r²SCAN+rVV10 with HSE06 band edges gives the Mg vacancy in AgMg2AlSe4 in I-42m (defect formation energy minimized over growth conditions) (remark: further charges may be stable) an energy of formation for net charge +3 with the electron chemical potential at the VBM of 2.17 eV, an energy of formation for net charge +2 with the electron chemical potential at the VBM of 1.87 eV, an energy of formation for net charge -1 with the electron chemical potential at the VBM of 2.80 eV and an energy of formation for net charge -2 with the electron chemical potential at the VBM of 4.28 eV.